Simulation summary

[PBEsol+SOC] TiMoAlC (space group P-6m2), at 8 GPa: electronic density of states near the Fermi level (within about 0.2 eV) = 0.507 states/eV per atom
[Tersoff (force field)] Ge9Si7 (space group Pm), (100) in-plane biaxial strain of -2.4%: E_strained − E_unstrained = 14.75 meV/atom, average in-plane normal stress (+ tensile, − compressive) = -4.730 GPa
[PET-OMat-S (machine-learned potential)] NiCo2Ti3Si3 (space group Amm2), -3% [100] uniaxial strain: E_strained − E_unstrained = 5.316 meV/atom, axial stress under uniaxial loading (tensile positive) = -4.169 GPa
[r²SCAN] V4GaS8 (space group F-43m) (remark: doubtful: the average over energy may be far from the value at the Fermi level itself, and can even change the other way): electronic density of states near the Fermi level (within about 0.4 eV) = 0.264 states/eV per atom, spin polarization P close to the Fermi level = -41.01 %
[PBE+D3(BJ)] Sn2S3Se (space group P3m1), (11-20) in-plane biaxial strain of +3%: average volume per atom = 24.6 Å³/atom
[r²SCAN] V5ZrCN5 (space group P3m1), lattice fixed to that of ZrNb5CN5: electronic density of states near the Fermi level (within about 0.4 eV) = 0.525 states/eV per atom
[PBEsol] In6AlP5As2 (space group R3m): average volume per atom = 25.4 Å³/atom
[PBEsol] NbTaSc2O8 (space group P2): effective mass of electrons = 1.96 m0
[PBE+D3(BJ)] PbGeAs2 (space group R3m): electronic density of states near the Fermi level (within about 0.2 eV) = 0.164 states/eV per atom, average Fermi velocity = 3.474 10⁵ m/s
[PET-MAD-S 1.6 (machine-learned potential)] Nb3AsP2 (space group Cm), (001) in-plane biaxial strain of +4.5%: E_strained − E_unstrained = 54.28 meV/atom, average in-plane normal stress (+ tensile, − compressive) = 11.53 GPa
[PET-OMAD-S (machine-learned potential)] TaHfPb2O6 (space group P4/mmm), (001) in-plane biaxial strain of -0.5%: E_strained − E_unstrained = 0.819 meV/atom, average in-plane normal stress (+ tensile, − compressive) = -1.965 GPa
[HSE06@PBE] HgPbS2 (space group P3m1): calculated energy gap = 1.31 eV
[SevenNet-0 (machine-learned potential)] sodium lanthanum titanate (space group P4/mmm): K_0 = 173 GPa
[MACE-MPA-0 (machine-learned potential)] Ti3NbO8 (space group Pmm2), (100) in-plane biaxial strain of +4.5%: average volume per atom = 19.1 Å³/atom
[TPSS] Ge5Se2Te3 (space group R-3m), at p = 2 GPa: average volume per atom = 24.3 Å³/atom
[LDA] titanium nickel stannide (space group Amm2): ρ_calc = 7.910 g cm⁻³, average distance from each atom to its closest neighbor = 2.485 angstrom, unit-cell parameter a = 8.179 angstrom, b lattice parameter = 5.489 angstrom, c-axis length = 8.428 angstrom, ⟨d⟩ from the Sn site to its 12 NNs = 2.868 angstrom [expt.: TiNiSn (AgAsMg type, F-43m): density 7.14 g/cm³ (powder, X-ray density)]
[PBE+U] MnRb2Se2O6 (space group R-3m): net magnetic moment μ = 0.00 Bohr magnetons per atom
[PBEsol] rock-salt HfC (space group Fm-3m), -2% uniaxial strain along [001]: electronic density of states near the Fermi level (within about 0.2 eV) = 0.140 states/eV per atom, E_strained − E_unstrained = 8.602 meV/atom, axial stress under uniaxial loading (tensile positive) = -11.46 GPa
[PBE] GaCuF4 (space group R-3m): maximum local spin moment = 0.107 μB
[RPBE] SnZrTi2O8 (space group Pmm2) (remark: doubtful: it includes the strain energy of another functional's geometry): heat of formation = -2.57 eV atom⁻¹
[MACE-MPA-0 (machine-learned potential)] InGa2AlSb4 (space group Cm), +1.5% uniaxial strain along [100]: E_strained − E_unstrained = 1.644 meV/atom, axial stress under uniaxial loading (tensile positive) = 1.117 GPa
[HSE06@PBE] Al2GaIn3N6 (space group Cm), (001) in-plane biaxial strain of +2.4%: calculated min. direct gap = 1.908 eV
[PBE] HfZrTi2N2 (space group P21), -3.6% biaxial strain in the (010) plane, other dimensions held: electronic density of states near the Fermi level (within about 0.4 eV) = 0.498 states/eV per atom, E_strained − E_unstrained = 53.31 meV/atom, average in-plane normal stress (+ tensile, − compressive) = -17.11 GPa
[PBE+U] NiCoSrF7 (space group C2): net magnetic moment μ = 0.00 Bohr magnetons per atom
[revPBE+D3(BJ)] ZnHgSTe (space group R3m): lowest Γ-point phonon frequency excluding acoustic modes (imaginary reported as negative) = 28.00 cm⁻¹
[LDA+U] WZrCuO6 (space group P4_2nm): effective mass of electrons = 2.43 m0
[SevenNet-l3i5 (machine-learned potential)] Tc2ThSi2 (space group I4/mmm): average volume per atom = 17.9 Å³/atom
[PBEsol] copper(I) gallium oxide (space group P6_3/mmc), lattice fixed to that of CuAlO2: lowest Γ-point phonon frequency excluding acoustic modes (imaginary reported as negative) = 37.55 cm⁻¹, orientationally averaged electronic relative permittivity ε_r,∞ = 6.141, long-wavelength index of refraction (isotropic average) = 2.478, birefringence n_∥ − n_⊥ relative to the optic axis = -0.365
[PET-MAD-S 1.6 (machine-learned potential)] Zn2C (space group Pnnm): K_0 = 132 GPa
[PBE0@PBE] SnGeO2 (space group P4/nmm): calculated energy gap = 1.56 eV
[PW91] TiHfSn2O6 (space group Amm2): average volume per atom = 13.9 Å³/atom
[r²SCAN] B2 ruthenium monoaluminide, (001) in-plane biaxial strain of -2.4% (remark: without LO-TO splitting): highest phonon wavenumber at q = 0 (without LO–TO splitting) = 348 cm⁻¹